slab model of the tetragonal Hf0.5Zr0.5O2 (101) surface (P42/nmc, free-standing, 6 cation layers), indexed on a 3.6 × 3.6 × 5.2 Å cell, Hf and Zr in alternate planes, bare, doped with 2 N for O and 1 O vacancy per 45 Å² cell, dopants in the middle layers
functional: r2SCAN+rVV10
remark: not checked against measurements; the doped film is only metastable; includes a rearrangement of a face
absolute difference in vacuum-level step between the doped and undoped films: 0.30 eV